{"formula": "YGaB₂O₆", "sg": "R3̄", "xc": "TASK", "average electron effective mass [m_e]": 1.24}
{"formula": "C6H2Cl4", "sg": "P21/c", "xc": "rVV10", "average electron effective mass [m_e]": 2.03}
{"formula": "B4 magnesium selenide", "case": "[112̄0] axis strained uniaxially by -1.5%", "xc": "GLLB-SC", "average electron effective mass [m_e]": 0.24}
{"formula": "Ba₂AuS₂Br", "sg": "R3̄m", "xc": "r²SCAN", "average electron effective mass [m_e]": 0.72}
{"formula": "21R-carborundum", "sg": "R3m", "case": "sheared by +6.75% between the [11̄00] and [112̄0] axes", "experimental value": "unstrained SiC (α, wurtzite, P63mc): electron mass = 0.6 m_e", "xc": "GFN1-xTB (tight binding)", "average electron effective mass [m_e]": 0.56}
{"formula": "Ca2PI", "sg": "P3m1", "xc": "GGA-PBEsol", "average electron effective mass [m_e]": 0.74}
{"formula": "Ba2Au2Te2Se", "sg": "C2/m", "xc": "GGA-PBEsol", "average electron effective mass [m_e]": 0.24}
{"formula": "ordered Cd₀.₇₅Zn₀.₂₅Se₀.₂₅Te₀.₇₅", "sg": "P3m1", "xc": "r²SCAN", "average electron effective mass [m_e]": 0.10}
{"formula": "Mg₄CdSnS₆", "sg": "P2/m", "xc": "SCAN", "average electron effective mass [m_e]": 0.33}
{"formula": "Pb₄Sb₆S₁₃", "sg": "P1", "case": "P = 1.5 GPa", "xc": "rVV10", "average electron effective mass [m_e]": 0.35}
{"formula": "ordered Ga₂.₅Al₀.₅BN₄", "sg": "P3m1", "case": "P = 6 GPa", "xc": "GGA-PBEsol", "average electron effective mass [m_e]": 0.33}
{"formula": "Pb₃ZnS₄", "sg": "P4̄3m", "xc": "r²SCAN", "average electron effective mass [m_e]": 0.31}
{"formula": "wurtzite aluminium arsenide", "experimental value": "AlAs (F-43m): electron mass = 0.71 m_e (density-of-states, X minimum)", "xc": "rVV10", "average electron effective mass [m_e]": 0.10}
{"formula": "Mg₂SiS₄", "sg": "P3̄m1", "case": "[112̄0] axis strained uniaxially by -1%", "xc": "SCAN+rVV10", "average electron effective mass [m_e]": 0.33}
{"formula": "Cs₂MgBr₂Cl₂", "sg": "I4/mmm", "xc": "HSE", "average electron effective mass [m_e]": 0.39}
{"formula": "Zn2Sn2P3Sb", "sg": "C2", "xc": "GGA-PBEsol", "remark": "doubtful: the gap is so narrow that the bands may be inverted", "average electron effective mass [m_e]": 0.04}